First-principles data

formula & space group & case & theory & result \\
\hline
Ca$_{2}$Pt$_{3}$Cu & R$\bar{3}$m & Mn dopant on a Cu site (MnCu), 1 out of 4 & r²SCAN+rVV10 & DOS near E$_{F}$ (about ±0.4 eV) 0.455 states/eV per atom; spin polarization near the Fermi level 1.20 %; total spin moment m$_{s}$ of the cell 4.259 Bohr magnetons; maximum atom-resolved spin moment 3.975 Bohr magnetons \\
Y$_{8}$PtSe$_{3}$S$_{4}$ & R$\bar{3}$m & - & r²SCAN+SOC & DOS near E$_{F}$ (about ±0.4 eV) 0.441 states/eV per atom \\
Hf$_{2}$Co$_{5}$B$_{4}$ & Fmmm & Mn dopant on a Co site (MnCo) (site 1 of 3), 1 out of 15 & r2SCAN & DOS near E$_{F}$ (about ±0.4 eV) 0.455 states/eV per atom \\
L12 Ni3Sn & Pm-3m & neutral Sn-on-Ni antisite, 32-atom cell & PBEsol & DOS near E$_{F}$ (about ±0.4 eV) 0.550 states/eV per atom \\
HfZrAs2S2 & C2 & neutral Zr-on-Hf antisite, 30-atom cell & optB88-vdW & DOS near E$_{F}$ (about ±0.4 eV) 0.185 states/eV per atom \\
WB & C2/c & Cd substituting for W, 1 in 14 & PBEsol & DOS near E$_{F}$ (about ±0.4 eV) 0.370 states/eV per atom \\
Ta$_{3}$WMo$_{2}$N$_{4}$ & P4mm & neutral W antisite on the Mo site (WMo) (14-fold site), 40 atoms/cell & MS-PBEl & DOS near E$_{F}$ (about ±0.4 eV) 0.314 states/eV per atom \\
CoCuSn$_{2}$ & P$\bar{6}$m2 & neutral Co-site vacancy (VCo), 32 atoms/cell & AM05 & DOS near E$_{F}$ (about ±0.4 eV) 0.695 states/eV per atom \\